Calculated properties

Within MACE-MPA-0 (machine-learned potential), Sc2GaAlN4 in P3m1 is found to have a lowest zone-centre optic mode frequency (negative when imaginary) of 51.25 1/cm.